Calculated properties

| Formula | Case | Method | Remark | Reaction energy with each species adsorbed separately [eV] |
|---|---|---|---|---|
| H-transfer step from adsorbed CH₃CH₂CH₂CH₂ to the Rh(100) surface, CH₃CH₂CH₂CH₂* → CH₃CH₂CHCH₂* + H* | - | RPBE//rev-vdW-DF2 | not checked against measurements | -0.24 |
| CH₃OH* dissociation to CH₃O* + H* on O/Ir(111) with 9.7 O atoms/nm² | slab cell with a surface area of 1.03 nm² | rev-vdW-DF2 | not checked against measurements; the layer rearranges into a higher form than its reference, and a lower one may exist; the search may have missed a lower arrangement of the layer | 1.01 |
| Si₂H₆* dissociation to SiH₃SiH₂* + H* on Si/Ru(101̄5) with 5.9 Si atoms/nm² | slab cell with a surface area of 1.35 nm² | rev-vdW-DF2 | not checked against measurements; an adsorbate has partly split; an adsorbed state may be short-lived; it may split as it lands | -1.07 |
| dissociation of adsorbed NO into adsorbed N and O on the Al-terminated (110) surface of D0₂₃-type ZrAl₃ | - | RPBE//rev-vdW-DF2 | not checked against measurements | -3.39 |
| elementary step Al(N(CH₃)₂)F₂* ⟶ AlF₂* + N(CH₃)₂* on Al/Ru-terminated RuAl(110) | - | optB88-vdW//rev-vdW-DF2 | this method puts whole depositions too far uphill | 0.53 |
| the reaction H2* → 2 H* on Ni/Si-terminated NiSi(010) (axes b < a < c) | - | rev-vdW-DF2 | not checked against measurements | -0.80 |